GdCdSbO (space group P4/nmm)
functional: HSE06
calculated E_gap: 0.97 eV

Sr₂AgZn₄Ga₃ (space group P-4m2)
functional: r2SCAN
bulk modulus K: 60 GPa

LaCr₂Al₂₀ (space group Fd-3m)
functional: r²SCAN + spin-orbit coupling
μ_orb of Cr (spins ∥ a): -0.007 μ_B

ScAlCl₆ (space group C2)
functional: r²SCAN+rVV10 shifted to the HSE06 gap
absorption threshold for vertical transitions at α = 1 μm⁻¹: 5.35 eV
calculated offset of the absorption onset above the band gap: 0.14 eV
absorption threshold for vertical transitions at α = 10 μm⁻¹: 5.47 eV
absorption coefficient at 589 nm from direct transitions: 0.00 per μm
photovoltaic efficiency limit of a 0.5 μm film from direct optical transitions: 0.0 %